Simulation summary

DFT (r2SCAN) predicts that K2CrVN4 in I-4 has a magnetisation of 0.092 T and a spin polarisation at Fermi level of 100 %.
DFT (r2SCAN) predicts that Sr3Ni4Sn4 in I-43m, No. 217 has a magnetisation of 0.094 T and a spin polarisation at Fermi level of 82 %.
r2SCAN+U predicts that Fr5Ce2F12 in C2/m, No. 12 has a magnetisation of 0.027 T and a spin polarisation at Fermi level of 100 %.
DFT (r2SCAN) gives MoCr3Ga2C2 in P3m1, No. 156 a magnetisation of 0.20 T and a spin polarisation at Fermi level of 42 %.
DFT (r2SCAN) gives CoMn2FeN4 in I-4, No. 82 a magnetisation of 0.14 T and a spin polarisation at Fermi level of -100 %.
r2SCAN+rVV10 predicts that C12H8Cu3N14O6 in P-1, No. 2 has a magnetisation of 0.073 T.
DFT (r2SCAN) predicts that Ce3RhPt2InPb2 in Amm2, No. 38 has a magnetisation of 0.053 T and a spin polarisation at Fermi level of 11 %.
DFT (r2SCAN) predicts that Ni14PtGe in Amm2, No. 38 has a magnetisation of 0.63 T and a spin polarisation at Fermi level of -71 %.
DFT (r2SCAN) predicts that Y10NiSi5 in Fmm2, No. 42 has a magnetisation of 0.061 T and a spin polarisation at Fermi level of 33 %.
r2SCAN+U gives TlBaNpCl6 in P-31c, No. 163 a magnetisation of 0.14 T.
DFT (r2SCAN) predicts that Cd2RhF8 in C2/m, No. 12 has a magnetisation of 0.081 T.
r2SCAN+rVV10 gives K4Pu3ZrS8 in R-3m, No. 166 a magnetisation of 0.45 T and a spin polarisation at Fermi level of 100 %.
r2SCAN+U+rVV10 gives Cs2MnVBr6 in Fm-3m, No. 225 a magnetisation of 0.31 T.
r2SCAN+U gives LiCaMnF6 in C2/c, No. 15 a magnetisation of 0.42 T.
r2SCAN+rVV10 predicts that Y6AuBi2 in P-62m, No. 189 has a magnetisation of 0.24 T and a spin polarisation at Fermi level of 34 %.
DFT (r2SCAN) predicts that Ta2MnSi3 in P63/mmc, No. 194 has a magnetisation of 0.15 T and a spin polarisation at Fermi level of -14 %.
DFT (r2SCAN) predicts that HfAgAu in P4/mmm has a magnetisation of 0.021 T and a spin polarisation at Fermi level of 18 %.
DFT (r2SCAN) gives FeNiRh2 in I-4m2 a magnetisation of 1.21 T and a spin polarisation at Fermi level of 16 %.
DFT (r2SCAN) gives TiGaSb in P4/nmm, No. 129 a magnetisation of 0.10 T and a spin polarisation at Fermi level of -1 %.
r2SCAN+rVV10 gives Y4SnSb2 in I-42d a magnetisation of 0.12 T and a spin polarisation at Fermi level of 72 %.
DFT (r2SCAN) gives GdY15O24 in C2 a magnetisation of 0.14 T.
DFT (r2SCAN) gives C15 ThRu2 a magnetisation of 0.028 T and a spin polarisation at Fermi level of 13 %.
DFT (r2SCAN) predicts that Cu2MgInS4 in I-42m, No. 121 has a magnetisation of 0.036 T and a spin polarisation at Fermi level of -36 %.
DFT (r2SCAN) gives LiLa2TcO6 in P21/c, No. 14 a magnetisation of 0.19 T.